Simulation summary

compound & space group & theory & formation energy from the elements [eV atom⁻¹] \\
\hline
NiCu$_2$ & Fm$\bar{3}$m & PBEsol & 0.50 \\